DFT results

Compound; System; Method; Remark; ¹¹⁵In NQCC (C_Q) [MHz]; Quadrupolar asymmetry
low-density amorphous InGaZnO4 (5.24 g/cm³); "In atom (with a share of the trapped electrons; neighbours O at 2.08, 2.16 and 2.22 Å; nearest metal In at 2.86 Å; 2.65 Å from the defect) at interstitial H (charge -1; as a hydroxyl; nearest metals Zn at 2.4 Å, In at 2.6 Å, In at 3.0 Å, Ga at 3.2 Å and Ga at 3.2 Å)"; HSE06 on r2SCAN geometries; "such values missed their lab check, which had only other elements; a learned potential made the glass; metals trap two of the electrons, and in HSE06 such forms are almost never as stable as charge +1; includes a lasting rearrangement of the glass"; -394; 0.55